Simulation summary

Calculations on the (0001) CoGa2Al6 surface (space group #189) (no spin) with DFT-r2SCAN yield a work function of 4.23 eV. Calculations on CdMnSiO5 (space group #15) with DFT-r2SCAN yield a net moment of 0.00 μB per atom.